Simulation summary

crystal  system  theory  remark  mean ICOHP of the intact back bonds to Si before the modification (surface Si bonded to 1 Br of the added atoms) [eV]  mean ICOHP of the intact back bonds to Si after the modification (surface Si bonded to 1 Br of the added atoms) [eV]
initially bare Si(111), with adatoms and rest atoms (2×2), after adsorbing 3.9 HBr per nm²  1.53 nm² cell  r2SCAN+rVV10  a rebuilt layer, which a real surface needn't reach; from a provisional projection  -5.07  -5.46